DFT results

With mBEEF, we obtain for BaPt2Zn4 (I4/mmm) a mean atomic volume of 17.4 A^3/atom.
With PET-OMAD-S (machine-learned potential), we obtain for NbRhPb (F-43m) a mean atomic volume of 20.0 A^3/atom.